1. AmV(PO4)2 [C2/m, monoclinic]: r²SCAN+U hole effective mass perpendicular to the bc plane 9.0 m0, b-axis hole effective mass 19 m0, effective hole mass along the crystallographic c axis 31 m0
2. LiOH·H2O [C2/m, monoclinic]: r²SCAN+rVV10 valence-band hole effective mass at an angle of 19° to the reciprocal axis a* 2.8 m0, b-axis hole effective mass 3.4 m0, m_h* (19° from c) 21 m0